{"formula": "Mo₂Co₃Pt₂Ni", "sg": "I4̄m2, tetragonal", "xc": "HSE12", "theoretical E_gap [eV]": 0.00}
{"formula": "Zr₂Ti₂IrCu", "sg": "P4/mmm, tetragonal", "xc": "AM05", "remark": "doubtful: it includes the strain energy of another functional's geometry", "formation energy [eV per atom]": -0.38}
{"formula": "MnRhP", "sg": "P6̄2m, hexagonal", "xc": "PBEsol", "C13 [GPa]": 149.5, "C33 [GPa]": 279.8, "C44 [GPa]": 103.5, "maximum local spin moment [μ_B]": 3.081, "polycrystalline Poisson's ratio ν (Hill average)": 0.329, "polycrystalline longitudinal elastic wave velocity vl [km s⁻¹]": 6.218}
{"formula": "CaPb2Hf3O9", "sg": "Cmmm", "case": "at 3 GPa", "xc": "mBEEF", "theoretical min. direct gap [eV]": 3.651}
{"formula": "Pb₂SnHgSe₄", "sg": "P2/m, monoclinic", "xc": "r2SCAN", "unit cell dimension a [Å]": 7.381, "b [Å]": 4.263, "cell length c [Å]": 7.410, "ρ_calc [g cm⁻³]": 7.952, "average nearest-neighbour interatomic distance [Å]": 2.979, "angle between the a and c axes of the conventional cell [degrees]": 109.9}
{"formula": "Al₄B₃P₇", "sg": "Imm2, orthorhombic", "case": "in the Al₄B₃As₇ lattice", "xc": "HSE06", "theoretical E_gap [eV]": 1.79}
{"formula": "Sr₂W₃O₈", "sg": "C2/m, monoclinic", "case": "-3.6% (010) biaxial strain", "xc": "r2SCAN", "volume [Å^3/atom]": 12.8}
{"formula": "monoclinic Y2O3", "sg": "C2/m", "case": "+3% biaxial strain in the (010) plane", "xc": "PBEsol", "theoretical E_gap [eV]": 3.85, "expt.": "unstrained Y2O3 (cubic, Ia-3): band gap = 5.6 eV"}